Calculated properties

Compound  Case  Theory  Electronic density of states near the Fermi level (within about 0.2 eV) [states/eV per atom]
E-phase TiNiSi  (001) facet, 10.5 Å film  DFT-LDA  0.833